A potassium-on-aluminum substitution in wurtzite aluminum nitride (charge -2, no free-carrier scattering, 1e20 defects/cm³, averaged over directions) was studied in HSE06 (partly with r2SCAN force constants) + T-matrix and Boltzmann transport (remark: the same calculation in r2SCAN missed its lab check on dopants that give free carriers), where its lattice thermal conductivity at room temperature with defect scattering from the mass difference only equals 299 W/mK. A carbon-on-oxygen substitution adjacent to a carbon-on-oxygen substitution in α-quartz silica (charge +1, spin 1/2, about C1 symmetry, nucleus: C with 1 C at 1.30 Å and 2 Si at 1.82 to 1.88 Å, part of the defect, 1.3 Å from the atom with the most spin) was studied in hybrid DFT (HSE06) (remark: this charge is never the stable one), where its isotropic ¹³C hyperfine coupling constant equals -16.3 MHz, its dipolar ¹³C hyperfine coupling constant T (A∥ = a_iso + 2T) equals 24.6 MHz, its atomic spin population (Voronoi partitioning) equals 0.220 electrons, its N_s↑ − N_s↓ in the atom's PAW sphere equals 0.001 electrons and its spin-up minus spin-down p occupation in the atom's PAW sphere equals 0.103 electrons. Within r2SCAN+rVV10, the reaction aniline → NHPh* + H* (by N-H scission) on aminated monoclinic HfO2(001) surface with 3.8 NH2 and 3.8 OH groups per nm² (all in bridging sites) (1.06 nm² cell) (remark: not checked against measurements; the slab has a lower form) is found to have a reaction energy from the separated reactants to the adsorbed products of -0.46 eV. A vacancy on the oxygen sublattice in hexagonal germanium dioxide (charge +2, atom: Ge with 4 O at 1.72 to 2.01 Å, part of the defect) was studied in DFT (r2SCAN), where its ground-state Bader charge of Ge equals 2.46 e and its Bader charge difference Δq of Ge (defective minus pristine crystal) equals -0.06 e. Within r2SCAN-D4//ωB97X-D3(BJ), the gas-phase dissociative electron attachment e⁻ + IrCp(NH3) → Ir(NH3)⁻ (as loosely held pieces) + Cp (remark: not checked against measurements) is found to have a thermochemical threshold at 0 K of 2.72 eV. Within DFT (r2SCAN), a freestanding (110) thin film (t = 0.75 nm) of CoSi2 (cobalt disilicide) [Fm-3m] (4 atomic layers, with 5 N atoms/nm² adsorbed in an ordered layer on the top face) is found to have a z(N) − z(highest film atom) of 0.80 Å and a smallest N adatom–Si nearest-neighbour separation of 1.65 Å. alpha′-Ag3In (averaged over orientations, single crystal with fully diffuse surfaces) was studied in PBEsol + a Boltzmann size-effect model (remark: not checked against measurements; its bulk resistivity comes from a calculation that missed its lab check), where its film resistivity ρ at t = 5 nm, T = 295 K equals 13.3 micro-ohm cm, its film resistivity ρ at t = 10 nm, T = 295 K equals 9.43 micro-ohm cm, its film resistivity ρ at t = 20 nm, T = 295 K equals 7.26 micro-ohm cm and its film resistivity ρ at t = 50 nm, T = 295 K equals 5.89 micro-ohm cm. Cl diffusion along the coincidence interface of Mo(110) with Ti-terminated TiN(111) (matched at 14:13 surface cells, rotated by 0.8°, TiN strained by 0.2% and -2.7%) was studied in RPBE (remark: the same calculation in r2SCAN missed its lab check; an idealized interface), where its activation energy Q for diffusion parallel to [-111], incl. any defect formation equals 2.56 eV, its activation energy Q for diffusion parallel to [1-12], incl. any defect formation equals 2.56 eV, its minimum activation energy over directions, referenced to bulk diffusion equals -0.43 eV and its difference between grain-boundary and bulk activation energies plus segregation energy (lowest-barrier direction) equals -1.81 eV.